First-principles data

r²SCAN+rVV10 gives an isolated slab with 5 metal-atom layers built from bulk P21/c ZrO2 in the (111) orientation (NH3 uptake: 3 per 49 Å² per face) (remark: not checked against measurements) a spacing between cation layers 1 and 2 (counted from the surface, mean of both faces) of 2.839 Å and a spacing between cation layers 2 and 3 (counted from the surface, mean of both faces) of 2.846 Å.
r²SCAN+rVV10 predicts that a vacuum-separated HfO2 (100) slab containing 6 cation planes and constructed from the antipolar orthorhombic structure (space group Pbca) (2 oxygen per 26 Å² of each face exchanged for 2 fluorine apiece, indices for lattice parameters 10.0, 5.2 and 5.0 Å) (remark: not checked against measurements) has a spacing between cation layers 1 and 2 (counted from the surface, mean of both faces) of 2.536 Å, a spacing between cation layers 2 and 3 (counted from the surface, mean of both faces) of 2.661 Å and a spacing between cation layers 3 and 4 (counted from the surface, mean of both faces) of 2.336 Å.
r²SCAN+rVV10 predicts that an isolated slab with 6 metal-atom layers built from bulk P21/c Hf0.5Zr0.5O2 in the (-111) orientation (clean (2×1) slab, Hf planes alternating with Zr planes) (remark: not checked against measurements) has a spacing between cation layers 1 and 2 (counted from the surface, mean of both faces) of 3.163 Å, a spacing between cation layers 2 and 3 (counted from the surface, mean of both faces) of 3.152 Å and a spacing between cation layers 3 and 4 (counted from the surface, mean of both faces) of 3.152 Å.